Simulation summary

W₂Ga₂Al₂Si (space group #12) by HSE06 with spin-orbit coupling → HSE06+SOC band gap 0.00 eV, signed inversion gap at the HSE06 level (positive if normal, negative if inverted) -0.25 eV
ZnSnSb₂ (space group #216) by HSE06 with spin-orbit coupling → HSE06+SOC band gap 0.00 eV, signed inversion gap at the HSE06 level (positive if normal, negative if inverted) -0.39 eV
NaIn₄As₃ (space group #164) by HSE06 with spin-orbit coupling → HSE06+SOC band gap 0.00 eV, signed inversion gap at the HSE06 level (positive if normal, negative if inverted) -0.38 eV
ZnGaAsPo (space group #186) by HSE06 with spin-orbit coupling → HSE06+SOC band gap 0.00 eV
Pb₂PoS (space group #166) by HSE06 with spin-orbit coupling → HSE06+SOC band gap 0.00 eV
Tl₃GaSb₄ (space group #215) by HSE06 with spin-orbit coupling → HSE06+SOC band gap 0.00 eV, signed inversion gap at the HSE06 level (positive if normal, negative if inverted) -1.33 eV
BaSrPb₂Sn₂ (space group #10) by HSE06 with spin-orbit coupling → HSE06+SOC band gap 0.00 eV, signed inversion gap at the HSE06 level (positive if normal, negative if inverted) -1.72 eV
Ca5Ge2S (space group Cmcm) by HSE06 with spin-orbit coupling → HSE06+SOC band gap 0.00 eV, signed inversion gap at the HSE06 level (positive if normal, negative if inverted) -0.25 eV